Task: estimate the DD-PBE0 on HSE06 geometries result for the (Sc_{Al} + Nᵢ) complex in wurtzite aluminium nitride (charge +2, spin 1/2, about Cs symmetry, nucleus: N with 4 Al at 1.84 to 1.91 Å, 3.02 Å from the atom with the most spin, mean of 2 alike).
Answer: isotropic hyperfine parameter A_iso of ¹⁴N 2.19 MHz, axial part b of the ¹⁴N hyperfine interaction (A∥ = a_iso + 2b) 0.97 MHz and Voronoi spin population of the atom 0.016 electrons

Task: estimate the DD-PBE0 on HSE06 geometries result for the (N_{B} + Hᵢ) complex in h-boron nitride (P6₃/mmc, No. 194) (at the measured lattice, charge 0, spin 1/2, about Cs symmetry, nucleus: N with 1 H at 1.00 Å and 2 B at 1.42 Å, 2.41 Å from the atom with the most spin).
Answer: isotropic hyperfine parameter A_iso of ¹⁴N 1.72 MHz, axial part b of the ¹⁴N hyperfine interaction (A∥ = a_iso + 2b) 1.62 MHz and Voronoi spin population of the atom 0.021 electrons